First-principles data

Compound	Symmetry	Case	Theory	Remark	E<sub>f</sub> [eV/atom]	measured
Ba5Nb4O15	P-3m1	-	DFT-HSE06	doubtful: it includes the strain energy of another functional's geometry	-3.0	-
NiSi<sub>3</sub>Zr<sub>3</sub>	C2/m, monoclinic	-	MACE-MPA-0 (machine-learned potential)	-	-0.9	-
MoS<sub>8</sub>Ta<sub>2</sub>W	Pmm2, orthorhombic	-	DFT (LDA)	-	-1.1	-
AlCrSe<sub>3</sub>	Cmc2<sub>1</sub>, orthorhombic	two-dimensional (2D) nanosheet, 1-layer	vdW-DF-cx	doubtful: it includes the strain energy of another functional's geometry	-0.6	-
Y3Se2S2	C2/m	-	BEEF-vdW	doubtful: it includes the strain energy of another functional's geometry	-2.0	-
Cu<sub>2</sub>S<sub>3</sub>Si	Cmc2<sub>1</sub>, orthorhombic	-	DFT-r2SCAN	-	-0.6	-
Hf<sub>2</sub>Si<sub>4</sub>Ti<sub>3</sub>	P2<sub>1</sub>/c, monoclinic	-	DFT-HSE06	-	-0.9	-
FeNbScSi<sub>2</sub>	C2/m, monoclinic	-	DFT-r2SCAN	-	-0.6	-
YNbSe4	C2/c	-	DFT (LDA)	doubtful: it includes the strain energy of another functional's geometry	-1.2	-
nickel selenide (NiSe)	R-3m, rhombohedral	-	MACE-MPA-0 (machine-learned potential)	doubtful: it includes the strain energy of another functional's geometry	-0.3	NiSe (phase not stated): formation enthalpy -0.306 eV/atom (298 K)
MoRuGe4	P21/m	-	OFR2	doubtful: it includes the strain energy of another functional's geometry	-0.1	-
Cu2VS4	P-42m	-	DFT-r2SCAN	doubtful: it includes the strain energy of another functional's geometry	-0.6	-